Calculated properties

Al6FeRu (Pmn21) was studied in HSE06, where its average distance from Ru to its 9 nearest neighbors equals 2.511 Å.